Calculated properties

| Compound | System | Method | Remark | Result |
|---|---|---|---|---|
| native oxide of tungsten, modeled as amorphous WO3 with 4.1 OH per nm² | reaction [C5H13O2Si]* + Ru(tmm)(CO)3 → [C5H13O2Si]Ru(tmm)(CO)2* + CO (Ru(tmm)(CO)3 = tricarbonyl(trimethylenemethane)ruthenium) at a full inhibitor layer of trimethoxy(propyl)silane (bound by Si(nPr)(OMe)3 + H* → SiC5H13O2* + CH4O; 2.0 per nm²), less one molecule per cell,, 1.46 nm² supercell | HSE06-D3(BJ)//r²SCAN+rVV10 | not checked against measurements; an unconfirmed saddle; one patch of a glass that a learned potential made | transition-state energy relative to the separated reactants 1.12 eV; activation barrier from the adsorbed state 2.00 eV |
| amorphous SiO2 with 4.1×10¹⁴ OH/cm² | reaction O-H* + Ru(tmm)(CO)3 → O-Ru(CO)3(tmm·H)* (Ru(tmm)(CO)3 = tricarbonyl(trimethylenemethane)ruthenium) at a full inhibitor layer of butyltrihydroxysilane (bound by Si(nBu)(OH)3 + H* → SiC4H11O2* + H2O; 2.8 per nm²), less one molecule per cell,, 1.45 nm² supercell | rev-vdW-DF2//r²SCAN+rVV10 | not checked against measurements; one patch of a glass that a learned potential made; the slab has a lower form | transition-state energy relative to the separated reactants 0.42 eV; activation barrier from the adsorbed state 0.97 eV; ΔE‡ shift of the TS level by the inhibitor (inhibited − uninhibited, best site on each) 0.18 eV; adsorbed-product state energy with respect to the isolated reactants -0.40 eV |
| p-OSG (SiCOH) with 2 CH3 per 3 Si (cell composition Si27C18O45H54) | reaction Si-CH3 + H2O → Si-OH + CH4 of one molecule with one Si-CH3 bond, attack at the Si of one SiO3C1 unit, 1.83 Å bond picked for low saddle-point energy, leaving C attached to 3 H and 1 Si at 110°, 110° and 112° to this bond | r²SCAN on r²SCAN+rVV10 geometries | barely checked against measurements; the glass is a bond-switching model; probably about 0.2 eV too low, to judge by coupled cluster on molecules | TS energy (relative to the isolated molecule and bare glass) 1.73 eV; barrier to reaction from the molecule's energetically most favourable state beside the bond 2.00 eV |
| bare Ru(0001) | reaction [C6H15O3Si]* + Hf(NEtMe)4 → NEtMe* + [C6H15O3Si]Hf(NEtMe)3* (Hf(NEtMe)4 = tetrakis(ethylmethylamido)hafnium) at a full inhibitor layer of trimethoxy(propyl)silane (bound by Si(nPr)(OMe)3 → SiC6H15O3* + ½ H2; 1.9 per nm²), 1.57 nm² cell | r²SCAN+rVV10 | not checked against measurements | transition-state energy relative to the separated reactants 1.79 eV; activation barrier from the adsorbed state 2.70 eV; adsorbed-product state energy with respect to the isolated reactants -0.09 eV |